Sr$_2$BaAl (P4mm, #99) | HISS (remark: without LO-TO splitting) | top optical phonon 169 cm⁻¹
Ta2O5 (Cmmm) | DFT (LDA) | computed band gap 2.06 eV [experimental value: Ta2O5 (phase not stated): band gap 4.2 eV (300 K)]